First-principles data

Within PW6B95-D3(BJ)//ωB97X-D3(BJ), the gas-phase Ga(CH3)3 + AlI3 ligand-exchange product complex before dissociation into Ga(CH3)2I and Al(CH3)I2 (singlet state) (remark: not checked against measurements) is found to have an enthalpy at 298 K relative to the separated reactants of -136.5 kJ/mol.
Within r²SCAN-D4//ωB97X-D3(BJ), the reactant complex of the gas-phase oxidative addition Ru(tmm)(CO)2 + SiH2Cl2 → RuH(SiHCl2)(tmm)(CO)2 (singlet; tmm: trimethylenemethane) (remark: not checked against measurements) is found to have an enthalpy at 298 K relative to the separated reactants of -62.8 kJ/mol.
Within ωB97M-V//ωB97X-D3(BJ), the reactant complex (RC) for the ligand-exchange reaction MoO2Cl2 + AlI3 → MoO2ClI + AlClI2 in the gas phase (singlet state) (remark: not checked against measurements) is found to have an enthalpy at 298 K relative to the separated reactants of -74.0 kJ/mol.
Within ωB97M-V//ωB97X-D3(BJ), the entrance-channel complex of the gas-phase MoO2Br2 + CH3OH → MoO(CH3O)(OH)Br2 addition (singlet state) (remark: not checked against measurements) is found to have an enthalpy at 298 K relative to the separated reactants of -47.0 kJ/mol.
Within r²SCAN-D4//ωB97X-D3(BJ), an intermediate complex in the ligand exchange Al(C2H5)3 + Al(CH3)3 → Al(C2H5)2(CH3) + Al(C2H5)(CH3)2 in the gas phase (singlet state, after bond formation but before bond cleavage) (remark: not checked against measurements) is found to have an enthalpy at 298 K relative to the separated reactants of -98.9 kJ/mol.
Within r²SCAN-D4//ωB97X-D3(BJ), the product complex for the gas-phase silylation reaction TaF5 + SiHCl3 → Ta(SiCl3)F4 + HF (singlet state) (remark: not checked against measurements) is found to have an enthalpy at 298 K relative to the separated reactants of 129.9 kJ/mol.
Within ωB97M-V//ωB97X-D3(BJ), an intermediate of the gas-phase ligand exchange Ru(C2H5)Cp(CO)2 + AlCl3 → Ru(C2H5)Cl(CO)2 + AlCpCl2 (singlet state, after bond formation but before bond cleavage) (remark: not checked against measurements) is found to have an enthalpy at 298 K relative to the separated reactants of -19.5 kJ/mol.
Within ωB97M-V//ωB97X-D3(BJ), the reactant complex (RC) of the silylation RhCl(CO)2(g) + Si2Cl6(g) → Rh(SiCl3)(CO)2(g) + SiCl4(g) (singlet state) (remark: not checked against measurements) is found to have an enthalpy at 298 K relative to the separated reactants of -69.9 kJ/mol.
the reactant complex of the gas-phase oxidative addition Ir(Me-amd)(CO)2 + HCl → IrH(Me-amd)Cl(CO)2 (singlet; Me-amd: N,N'-dimethylacetamidinate) was studied in PW6B95-D3(BJ)//ωB97X-D3(BJ) (remark: not checked against measurements), where its enthalpy at 298 K relative to the separated reactants equals -30.3 kJ/mol.
Within r²SCAN-D4//ωB97X-D3(BJ), the reactant complex of the gas-phase reaction MoOF4 + B(OH)(OSiH3)2 → MoO(OB(OSiH3)2)F3 + HF (singlet; second reactant: a molecular model of boron's hydroxyl; surface modeled: silica) (remark: not checked against measurements) is found to have an enthalpy at 298 K relative to the separated reactants of -56.6 kJ/mol.
the gas-phase Al(CH3)2Cl + SiCl4 ligand-exchange product complex before dissociation into Al(CH3)Cl2 and SiCl3CH3 (singlet state) was studied in PBE0-D3(BJ)//ωB97X-D3(BJ) (remark: not checked against measurements), where its enthalpy at 298 K relative to the separated reactants equals -126.3 kJ/mol.
the reactant complex (Mo(CO)5 + SiH3NHSiH3 → MoH(N(SiH3)2)(CO)5, gas phase) (singlet; second reactant: a molecular model of an imide bridge; surface modeled: silicon nitride) was studied in PBE0-D3(BJ)//ωB97X-D3(BJ) (remark: not checked against measurements), where its enthalpy at 298 K relative to the separated reactants equals -99.9 kJ/mol.
the pre-reaction complex of the gas-phase protolysis TiCl4 + CH3CH(CH3)OH → Ti(CH3CH(CH3)O)Cl3 + HCl (singlet state) was studied in ωB97M-V//ωB97X-D3(BJ) (remark: not checked against measurements), where its enthalpy at 298 K relative to the separated reactants equals -55.0 kJ/mol.
Within ωB97M-V//ωB97X-D3(BJ), the reactant complex (RC) for the ligand-exchange reaction SiH2Cl2 + Al(C2H5)3 → SiHCl2CH2CH3 + AlH(C2H5)2 in the gas phase (singlet state) (remark: not checked against measurements) is found to have an enthalpy at 298 K relative to the separated reactants of -27.7 kJ/mol.
the product complex of the gas-phase reaction Hf(N(CH3)2)3Cp + SiH3NHSiH3 → Hf(N(SiH3)2)(N(CH3)2)2Cp + HN(CH3)2 (singlet; second reactant: a molecular model of an imide bridge; surface modeled: silicon nitride) was studied in PW6B95-D3(BJ)//ωB97X-D3(BJ) (remark: not checked against measurements), where its enthalpy at 298 K relative to the separated reactants equals -75.9 kJ/mol.
Within ωB97M-V//ωB97X-D3(BJ), the product complex of the gas-phase silylation Ru(dmpd)2 + SiH4 → Ru(SiH3)(dmpd) + Hdmpd (singlet; Hdmpd: 2,4-dimethyl-1,3-pentadiene, dmpd: 2,4-dimethylpentadienyl) (remark: not checked against measurements) is found to have an enthalpy at 298 K relative to the separated reactants of -80.0 kJ/mol.
the product complex of the gas-phase protolysis Ni(CH2CHCH2)Cp + CH3OH → Ni(CH3O)Cp + CH3CHCH2 (singlet state) was studied in ωB97M-V//ωB97X-D3(BJ) (remark: not checked against measurements), where its enthalpy at 298 K relative to the separated reactants equals -3.3 kJ/mol.
Within PW6B95-D3(BJ)//ωB97X-D3(BJ), the product complex of the gas-phase ligand exchange Rh(acac)(cod) + SiH2Cl2 → Rh(cod)Cl + SiH2ClOC(CH3)(CHC(CH3)(O)) (singlet; acac: acetylacetonate, cod: 1,5-cyclooctadiene) (remark: not checked against measurements) is found to have an enthalpy at 298 K relative to the separated reactants of -50.3 kJ/mol.
the product complex of the gas-phase ligand exchange Pt(acac)2 + Zn(C2H5)2 → Pt(C2H5)(acac) + Zn(C2H5)(acac) (singlet; acac: acetylacetonate) was studied in r²SCAN-D4//ωB97X-D3(BJ) (remark: not checked against measurements), where its enthalpy at 298 K relative to the separated reactants equals -123.8 kJ/mol.
the reactant complex of the gas-phase abstraction Pt(CH3)2(cod) + OH → Pt(CH2)(CH3)(cod) + H2O (doublet; cod: 1,5-cyclooctadiene) was studied in r²SCAN-D4//ωB97X-D3(BJ) (remark: not checked against measurements), where its enthalpy at 298 K relative to the separated reactants equals -110.8 kJ/mol.
an intermediate of the gas-phase ligand exchange Cu(Me-amd) + AlH3 → CuH + AlH2(Me-amd) (singlet, with both the old and the new bonds; Me-amd: N,N'-dimethylacetamidinate) was studied in ωB97M-V//ωB97X-D3(BJ) (remark: not checked against measurements), where its enthalpy at 298 K relative to the separated reactants equals -283.4 kJ/mol.
an intermediate of the gas-phase ligand exchange BF3 + BCl3 → BClF2 + BCl2F (singlet, with both the old and the new bonds) was studied in PBE0-D3(BJ)//ωB97X-D3(BJ) (remark: not checked against measurements), where its enthalpy at 298 K relative to the separated reactants equals 58.7 kJ/mol.
Within PW6B95-D3(BJ)//ωB97X-D3(BJ), an intermediate of the gas-phase ligand exchange Ir(C2H4)2Cp + AlCl3 → Ir(C2H4)2Cl + AlCpCl2 (singlet state, after bond formation but before bond cleavage) (remark: not checked against measurements) is found to have an enthalpy at 298 K relative to the separated reactants of -9.6 kJ/mol.
Within PW6B95-D3(BJ)//ωB97X-D3(BJ), the encounter complex for gas-phase formation of Sn(N(CH3)2)Cl3 and SiH3Cl from SnCl4 and SiH3N(CH3)2 by ligand exchange (singlet state) (remark: not checked against measurements) is found to have an enthalpy at 298 K relative to the separated reactants of -45.2 kJ/mol.
the product complex of the gas-phase ligand exchange MoO2I2 + Zn(C2H5)2 → MoO2(C2H5)I + Zn(C2H5)I (singlet) was studied in ωB97M-V//ωB97X-D3(BJ) (remark: not checked against measurements), where its enthalpy at 298 K relative to the separated reactants equals -105.9 kJ/mol.
the reactant complex (MoOF4 + Si(O)(OSiH3)2 → MoO(OSiF(OSiH3)2)F3, gas phase) (singlet; second reactant: a molecular model of a silanone, which is an Si=O; surface modeled: silica) was studied in PBE0-D3(BJ)//ωB97X-D3(BJ) (ωB97X-V for some structures) (remark: not checked against measurements), where its enthalpy at 298 K relative to the separated reactants equals -79.0 kJ/mol.
the product complex of the gas-phase protolysis RhCp(CO)2 + HCl → RhCl(CO)2 + CpH (singlet state) was studied in ωB97M-V//ωB97X-D3(BJ) (remark: not checked against measurements), where its enthalpy at 298 K relative to the separated reactants equals -19.8 kJ/mol.
the reactant complex (RC) for the ligand-exchange reaction IrH(CO)4 + AlCl3 → IrCl(CO)4 + AlHCl2 in the gas phase (singlet state) was studied in r²SCAN-D4//ωB97X-D3(BJ) (remark: not checked against measurements), where its enthalpy at 298 K relative to the separated reactants equals -54.2 kJ/mol.
Within PBE0-D3(BJ)//ωB97X-D3(BJ), the prereaction complex for gas-phase formation of W(SiH2Cl)Cl(CO)5 from W(CO)5 and SiH2Cl2 by oxidative addition (OA) (singlet state) (remark: not checked against measurements) is found to have an enthalpy at 298 K relative to the separated reactants of -98.5 kJ/mol.
an intermediate of the gas-phase ligand exchange ScCp3 + AlH3 → ScHCp2 + AlH2Cp (singlet state, after bond formation but before bond cleavage) was studied in PW6B95-D3(BJ)//ωB97X-D3(BJ) (remark: not checked against measurements), where its enthalpy at 298 K relative to the separated reactants equals -119.9 kJ/mol.
Within r²SCAN-D4//ωB97X-D3(BJ) (ωB97X-V for some structures), an intermediate complex in the ligand exchange WOF4 + AlH3 → WH(O)F3 + AlH2F in the gas phase (singlet state, after bond formation but before bond cleavage) (remark: not checked against measurements) is found to have an enthalpy at 298 K relative to the separated reactants of -127.1 kJ/mol.
the product complex of the gas-phase silylation Ru(CH3)Cp(CO)2 + SiH4 → Ru(SiH3)(CH3)(CO)2 + CpH (singlet) was studied in PBE0-D3(BJ)//ωB97X-D3(BJ) (remark: not checked against measurements), where its enthalpy at 298 K relative to the separated reactants equals 34.9 kJ/mol.